Computed values

crystal	case	theory	remark	spin moment of the ferromagnetic slab after coating minus that before [μB per molecule]
bare Ni(111) substrate	ordered monolayer of the phosphonic acid C12H27O3P (R-PO(OH)2 → RPO3H* + ½ H2, R = dodecyl), 3.85 molecules per nm², 1 per cell	optB88-vdW on rev-vdW-DF2 geometries	not checked against measurements; uncertain by about 0.2 μB	0.2
bare Co(0001)	ordered monolayer of the phosphonic acid C12H24F3O3P (R-PO(OH)2 → RPO3H* + ½ H2, R = 12,12,12-trifluorododecyl), 4.76 molecules per nm², 1 per cell	BEEF-vdW on rev-vdW-DF2 geometries	not checked against measurements; uncertain by about 0.2 μB	0.1